Q: What does HSE give for a zirconium atom occupying a lanthanum lattice site (next to 4 Cu, 10 Ge and 1 Pt) in La2PtCuGe4 [C2] (1 of 8 replaced)?
A: The substitution energy E_sub is 2.4 eV.

Task: estimate the LAK result for Cs2NiPdC4N4Br2 [I4/mmm].
Answer: highest spin magnetic moment among all atomic sites 1.643 μB

Q: What does DFT-LDA give for the (001) surface of LaZn2In [Pmma] (7.7 Å film) (remark: doubtful: it includes the strain energy of another functional's geometry)?
A: The γ_surf is 0.8 J m⁻².

Task: estimate the PET-MAD-S 1.6 (machine-learned potential) result for Cu2ZnGeSe3Te [Cm].
Answer: cell volume per atom 23 Å3/atom

Task: estimate the HSE06+D3 result for ordered Si0.25Ge0.75SSe [P1].
Answer: crystallographic density Dx 3.493 g/cm³, mean nearest-neighbour (NN) spacing 2.231 Å, unit cell dimension a 6.320 Å, b lattice parameter 6.849 Å, lattice constant c 7.948 Å and mean separation ⟨d⟩ between silicon and its 4 closest neighbors 2.203 Å

Task: estimate the GGA-PBEsol result for La6In2N(111) [Fm-3m] (slab thickness = 11.6 Å).
Answer: work function 3.1 eV

Task: estimate the HSE result for Ti2Pd2Ag(100) [P4/mbm] (slab thickness = 7.4 Å).
Answer: calculated band gap 0.0 eV

Q: What does GGA-PBEsol give for a palladium atom occupying a platinum lattice site (site 1 of 3) in Yb3Pt4 [R-3] (1 of 16 replaced)?
A: The substitution energy E_sub is 0.3 eV.

Q: What does rVV10 give for an arsenic atom occupying a tellurium lattice site (site 3 of 5) in ordered WSe0.75Te1.25 [P3m1] (1 of 15 replaced)?
A: The substitution energy E_sub is 0.4 eV.

Q: What does HSE give for the (11-20) surface of Zr2TiN [P63/mmc] (7.9 Å film)?
A: The work function is 3.1 eV.

Task: estimate the HSEsol result for the (0001) surface of NpCl3 [P63/m] (4.2 Å film).
Answer: highest spin magnetic moment among all atomic sites 3.924 μB

Task: estimate the HSE result for Ga5ScN6 [C2/m].
Answer: calculated band gap 2.9 eV